Formula  System  Functional  Remark  Energy required for removal at the least strongly held site found, any ligands being taken from the surface [eV]
clean p(2×2)-reconstructed Si(100) surface with asymmetric (buckled) dimers after uptake of 5.1 HCl/nm²  removal of one surface atom as SiCl4(g), periodic surface cell, 1.18 nm² in area  HSE06//r2SCAN+rVV10  not checked against measurements; a rebuilt layer, which a real surface needn't reach; an upper bound  3.56
rearranged form of amorphous Al2O3 with F, after replacing 1.8 O per nm² by 2 F each  removal of one surface atom as AlF3(g), 1.11 nm² cell  rev-vdW-DF2//r2SCAN+rVV10  not checked against measurements; a rebuilt layer, which a real surface needn't reach; an upper bound; one patch of a glass that a learned potential made  2.77